Crystal  Case  Functional  Remark  C_Q(²H) [MHz]  Electric field gradient asymmetry parameter
amorphous phase of In-Ga-Zn-O with 4:1:1 cation stoichiometry  H atom (neighbours In at 1.91 Å (which has 4 O), In at 2.04 Å (6 O); nearest O at 2.58 and 2.59 Å) at interstitial H (charge -1; as H on metal; nearest metals In at 1.9 Å, In at 2.0 Å, Ga at 2.8 Å, In at 3.0 Å and In at 3.1 Å)  LAK on r2SCAN geometries  such values missed their lab check, which had only other elements; a learned potential made the glass; usually not the lowest form at this charge  0.035  0.50
amorphous In-Ga-Zn oxide (In:Ga:Zn = 2:1:2)  H atom (neighbours Ga at 1.60 Å (which has 3 O), Ga at 2.12 Å (4 O); nearest O at 2.48 and 2.58 Å) at interstitial H (charge -1; as H on metal; nearest metals Ga at 1.6 Å, Ga at 2.1 Å, Zn at 2.9 Å, Ga at 3.2 Å and Ga at 3.2 Å)  HSE06 on r2SCAN geometries  such values missed their lab check, which had only other elements; a learned potential made the glass; usually not the lowest form at this charge  0.079  0.07
am-InGaZnO4  H atom (neighbours Ga at 1.60 Å (which has 3 O), Zn at 1.85 Å (4 O), Zn at 2.20 Å (2 O); nearest O at 2.67 and 2.68 Å) at an O vacancy holding one H (charge -1; as H on metal; the missing O was bonded to 1 Ga and 2 Zn; nearest metals Zn at 1.9 Å, Ga at 2.0 Å, Zn at 2.1 Å, Ga at 2.6 Å and Zn at 2.9 Å)  r²SCAN  such values missed their lab check, which had only other elements; a learned potential made the glass; metals trap two of the electrons, and in HSE06 such forms are almost never as stable as charge +1; includes a lasting rearrangement of the glass  0.073  0.29
amorphous phase of In-Ga-Zn-O with 1:2:1 cation stoichiometry  H atom (of a hydroxyl; nearest O at 0.972 and 2.36 Å; its O has In at 2.17 Å (which has 6 O), In at 2.21 Å (6 O), In at 2.63 Å (5 O)) at an O vacancy holding two H (charge +2; as one H on metal and a hydroxyl; the missing O was bonded to 2 In, 1 Ga and 1 Zn; nearest metals Zn at 2.0 Å, Ga at 2.1 Å, In at 2.5 Å, In at 2.9 Å and Ga at 3.2 Å)  r²SCAN  such values missed their lab check, which had only other elements; a learned potential made the glass  0.282  0.02
amorphous phase of In-Ga-Zn-O with 3:1:2 cation stoichiometry  H atom (neighbours In at 1.92 Å (which has 5 O), In at 2.02 Å (5 O), In at 2.34 Å (5 O); nearest O at 2.64 and 2.82 Å) at an O vacancy holding one H (charge +1; as H on metal; the missing O was bonded to 3 In; nearest metals In at 2.0 Å, In at 2.0 Å, In at 2.2 Å, Ga at 3.5 Å and Zn at 3.7 Å)  HSE06 on r2SCAN geometries  such values missed their lab check, which had only other elements; a learned potential made the glass  0.045  0.58
amorphous phase of In-Ga-Zn-O with 5:1:6 cation stoichiometry  H atom (neighbours Zn at 1.67 Å (which has 3 O), Zn at 1.77 Å (4 O); nearest O at 2.50 and 2.71 Å) at interstitial H (charge -1; as H on metal; nearest metals Zn at 1.7 Å, Zn at 1.8 Å, In at 2.6 Å, In at 2.9 Å and Ga at 3.0 Å)  HSE06 on r2SCAN geometries  such values missed their lab check, which had only other elements; a learned potential made the glass; usually not the lowest form at this charge  0.049  0.62
non-crystalline In-Ga oxide of metal composition In:Ga = 1:1  H atom (of a hydroxyl; nearest O at 0.976 and 2.07 Å; its O has In at 2.24 Å (which has 6 O), In at 2.28 Å (5 O), In at 2.29 Å (6 O)) at interstitial H (charge -1; as a hydroxyl; nearest metals In at 2.6 Å, In at 2.7 Å, Ga at 2.8 Å, In at 2.8 Å and In at 3.0 Å)  LAK on r2SCAN geometries  such values missed their lab check, which had only other elements; a learned potential made the glass; the structure isn't a minimum in HSE06; metals trap two of the electrons, and in HSE06 such forms are almost never as stable as charge +1; includes a lasting rearrangement of the glass  0.265  0.03
non-crystalline In-Ga oxide of metal composition In:Ga = 1:2  H atom (of a hydroxyl; nearest O at 0.979 and 1.76 Å; its O has In at 2.10 Å (which has 5 O), In at 2.15 Å (6 O)) at interstitial H (charge -1; as a hydroxyl; nearest metals Ga at 2.5 Å, In at 2.6 Å, Ga at 2.7 Å, In at 2.7 Å and In at 3.5 Å)  HSE06 on r2SCAN geometries  such values missed their lab check, which had only other elements; a learned potential made the glass; metals trap two of the electrons, and in HSE06 such forms are almost never as stable as charge +1; includes a lasting rearrangement of the glass  0.243  0.10
amorphous phase of In-Ga-Zn-O with 1:1:2 cation stoichiometry  H atom (of a hydroxyl; nearest O at 0.984 and 1.81 Å; its O has Zn at 1.93 Å (which has 4 O), Zn at 2.05 Å (5 O), Zn at 2.06 Å (4 O)) at interstitial H (charge +1; as a hydroxyl; nearest metals Zn at 2.3 Å, Zn at 2.6 Å, Zn at 2.6 Å, In at 2.7 Å and In at 2.8 Å)  LAK on r2SCAN geometries  such values missed their lab check, which had only other elements; a learned potential made the glass  0.232  0.02
amorphous In-Ga-Zn oxide (In:Ga:Zn = 1:1:4)  H atom (of a hydroxyl; nearest O at 0.977 and 2.07 Å; its O has Zn at 2.16 Å (which has 5 O), In at 2.20 Å (6 O), In at 2.26 Å (6 O)) at interstitial H (charge +1; as a hydroxyl; nearest metals Zn at 2.5 Å, Zn at 2.5 Å, In at 2.6 Å, Zn at 2.7 Å and In at 2.7 Å)  LAK on r2SCAN geometries  such values missed their lab check, which had only other elements; a learned potential made the glass; includes a lasting rearrangement of the glass  0.262  0.02
amorphous In-Ga-Zn oxide (In:Ga:Zn = 1:3:6)  H atom (neighbours Ga at 1.60 Å (which has 3 O), Zn at 2.22 Å (4 O); nearest O at 2.63 and 2.79 Å) at an O vacancy holding one H (charge +1; as H on metal; the missing O was bonded to 1 Ga and 3 Zn; nearest metals Ga at 1.7 Å, Zn at 2.1 Å, Zn at 2.4 Å, Zn at 2.8 Å and Zn at 3.3 Å)  HSE06 on r2SCAN geometries  such values missed their lab check, which had only other elements; a learned potential made the glass  0.064  0.10
non-crystalline In-Zn oxide of metal composition In:Zn = 1:5  H atom (neighbours Zn at 1.62 Å (which has 4 O), In at 2.07 Å (5 O); nearest O at 2.56 and 2.61 Å) at interstitial H (charge -1; as H on metal; nearest metals Zn at 1.6 Å, In at 2.1 Å, Zn at 2.6 Å, Zn at 3.2 Å and Zn at 3.2 Å)  LAK on r2SCAN geometries  such values missed their lab check, which had only other elements; a learned potential made the glass; usually not the lowest form at this charge  0.050  0.55
amorphous Ga-Zn oxide (Ga:Zn = 5:1)  H atom (neighbours Ga at 1.55 Å (which has 4 O), Ga at 1.86 Å (3 O); nearest O at 2.42 and 2.55 Å) at an O vacancy holding one H (charge -1; as H on metal; the missing O was bonded to 3 Ga; nearest metals Ga at 1.6 Å, Ga at 1.8 Å, Ga at 2.1 Å, Ga at 3.4 Å and Ga at 3.4 Å)  r²SCAN  such values missed their lab check, which had only other elements; a learned potential made the glass; metals trap two of the electrons, and in HSE06 such forms are almost never as stable as charge +1  0.106  0.02